Calculated properties

* V2CaBa2O8 (R-3m), (01-15) face, terminated by O over 2 O, O and Ba2CaV2, from the bulk band edges: hybrid DFT (HSE06) electron affinity 2.01 eV
* double perovskite SmSr2SbO6, (001) face, terminated by 2 O over SmSb, from the bulk band edges: DFT (r2SCAN) (remark: 4f levels left out) electron affinity 1.13 eV
* CuLaCaSe2S (Cmcm), (130) face, terminated by Cu over CaS, from the bulk band edges: hybrid DFT (HSE06) electron affinity 2.92 eV
* Sr2Sb2O7 (Imma), (001) surface, ending in half a plane of O over half a plane of Sr2Sb2, half a plane of O and O, from the bulk band edges: hybrid DFT (HSE06) electron affinity 3.90 eV